CsTlTcFCl5 (Imm2); r²SCAN (remark: doubtful: the cell and its end members may not have kept one structure); mixing energy relative to Cs2TcFCl5 and Tl2TcFCl5 in the I4mm structure: 9.261 meV/atom